Calculated properties

Task: estimate the GGA-PBEsol result for an Au atom occupying a Si lattice site (site 2 of 2) in 4H-SiC (1/16 substitution).
Answer: substitution energy 5.82 eV

Task: estimate the vdW-DF result for a Hg atom occupying an Al lattice site (site 4 of 6) in Al$_{6}$AgNiRu$_{2}$ (No. 5) (1/18 substitution) (remark: doubtful: it includes the strain energy of another functional's geometry).
Answer: substitution energy 1.42 eV

Task: estimate the r²SCAN result for a Cd atom occupying a Ga lattice site (site 1 of 2) in Ga$_{2}$AuAgSe$_{4}$ (No. 82) (1/10 substitution).
Answer: substitution energy 0.67 eV

Task: estimate the HSE result for Mg substituting for Ni in Ni3In (P63/mmc) (1 in 18) (remark: doubtful: it includes the strain energy of another functional's geometry).
Answer: substitution energy -0.08 eV

Task: estimate the GGA-PBEsol result for an Au atom occupying a Cu lattice site in SnCuBa (No. 194) (1/8 substitution).
Answer: substitution energy -0.96 eV

Q: What does r²SCAN give for a Co atom occupying a Ge lattice site in chalcopyrite ZnGeP$_{2}$ (1/8 substitution)?
A: The substitution energy is 1.22 eV.

Task: estimate the MS0 result for a Sb atom occupying an Ag lattice site in delafossite InAgO$_{2}$ (1/7 substitution) (remark: doubtful: it includes the strain energy of another functional's geometry).
Answer: substitution energy 0.46 eV

Q: What does GGA-PBEsol give for an Ag atom occupying a Cu lattice site (site 3 of 3) in Cu$_{6}$Pd (No. 166) (1/24 substitution)?
A: The substitution energy is 0.22 eV.

Q: What does BEEF-vdW give for a H atom occupying an O lattice site (6-fold site) in Nb$_{4}$BaO$_{6}$ (No. 123) (1/24 substitution)?
A: The substitution energy is 4.16 eV.

Q: What does GGA-PBEsol give for a Zn atom occupying a Sc lattice site in wolframite-type NbScO$_{4}$ (No. 13) (1/8 substitution) (remark: doubtful)?
A: The substitution energy is 7.74 eV.

Task: estimate the r²SCAN result for a Zn atom occupying an Al lattice site (site 2 of 3) in Al$_{3}$GaInN$_{5}$ (No. 8) (1/9 substitution).
Answer: substitution energy 4.50 eV

Q: What does HSE give for a Ni atom occupying a Cu lattice site in Al$_{4}$CuCo$_{3}$ (No. 10) (1/4 substitution)?
A: The substitution energy is -0.67 eV.

Task: estimate the vdW-DF2 result for a Te atom occupying an I lattice site (site 2 of 3) in ZrI$_{2}$Cl (No. 38) (1/16 substitution).
Answer: substitution energy 0.51 eV

Task: estimate the r²SCAN+D3(BJ) result for a Re atom occupying a Si lattice site in wurtzite-derived BeSiN$_{2}$ (1/8 substitution).
Answer: substitution energy 6.90 eV

Task: estimate the PET-MAD-S 1.6 (machine-learned potential) result for Ca substituting for Ba in Ba2Au4Ga3Sb (C222) (1 in 6).
Answer: substitution energy 0.59 eV

Q: What does HSE give for a Hf atom occupying a vanadium lattice site (site 2 of 4) in V$_{8}$Nb$_{3}$Zr (No. 156) (1/24 substitution)?
A: The substitution energy is 1.23 eV.

Q: What does vdW-DF3-opt1 give for Sb substituting for Bi (11-fold site) in a sheet of CuBi (1 in 16) (remark: doubtful: it includes the strain energy of another functional's geometry)?
A: The substitution energy is 0.05 eV.

Q: What does r²SCAN give for a Ru atom occupying a Pd lattice site (next to 6 Ge, 2 Ni and 2 Pt) in Ni$_{5}$Pd$_{2}$PtGe$_{8}$ (No. 6) (1/4 substitution)?
A: The substitution energy is 0.22 eV.

Q: What does r²SCAN give for Zn substituting for Al in beta-Al2TiO5 (Cmcm) (1 in 12)?
A: The substitution energy is 6.35 eV.

Task: estimate the HSE result for a Pt atom occupying a Zn lattice site in rock-salt ZnO (No. 225) (1/27 substitution).
Answer: substitution energy 3.99 eV

Task: estimate the r²SCAN result for a Sn atom occupying an Al lattice site in Al$_{2}$Ga$_{2}$Rh$_{3}$ (No. 166) (1/8 substitution).
Answer: substitution energy 1.39 eV

Task: estimate the MACE-MPA-0 (machine-learned potential) result for a Ta atom occupying a Hf lattice site in HfTe$_{3}$ (No. 11) (1/8 substitution) (remark: doubtful: it includes the strain energy of another functional's geometry).
Answer: substitution energy 1.53 eV

Q: What does HSE give for Sb substituting for Bi in Pd3Bi2MnO8 (P-1) (1 in 4) (remark: doubtful: it includes the strain energy of another functional's geometry)?
A: The substitution energy is 0.11 eV.

Task: estimate the HSE result for a Fe atom occupying a Ru lattice site (site 2 of 2) in RuMg$_{3}$O$_{6}$ (No. 148) (1/4 substitution) (remark: doubtful: it includes the strain energy of another functional's geometry).
Answer: substitution energy 0.11 eV

Task: estimate the r²SCAN-L result for a Cd atom occupying a Pd lattice site (6-fold site) in Pd$_{5}$Ba (No. 191) (1/30 substitution) (remark: doubtful: it includes the strain energy of another functional's geometry).
Answer: substitution energy -0.68 eV

Q: What does HSE give for a Co atom occupying a Cu lattice site in Al$_{6}$CuAg (No. 225) (1/4 substitution)?
A: The substitution energy is 0.38 eV.

Task: estimate the HSE result for Zn substituting for Au in NaAuGe (Imm2) (1 in 8).
Answer: substitution energy 0.32 eV

Task: estimate the r²SCAN result for a Sn atom occupying a Ga lattice site in GaZnSc$_{2}$ (No. 123) (1/8 substitution).
Answer: substitution energy 0.21 eV

Q: What does r²SCAN give for a vanadium atom occupying a Ti lattice site in TiZn$_{2}$O$_{4}$ (No. 95) (1/4 substitution)?
A: The substitution energy is 2.21 eV.

Q: What does SevenNet-l3i5 (machine-learned potential) give for a Bi atom occupying a Mn lattice site in MnCsCl$_{3}$ (No. 221) (1/8 substitution)?
A: The substitution energy is 1.02 eV.

Q: What does r²SCAN+SOC give for a Cd atom occupying a Ga lattice site in GaRu$_{2}$Y$_{5}$ (No. 69) (1/4 substitution) (remark: doubtful: it includes the strain energy of another functional's geometry)?
A: The substitution energy is 0.54 eV.

Task: estimate the r²SCAN+SOC result for an Al atom occupying a Zn lattice site in ZnIr$_{2}$Hf (No. 225) (1/8 substitution) (remark: doubtful).
Answer: substitution energy -0.98 eV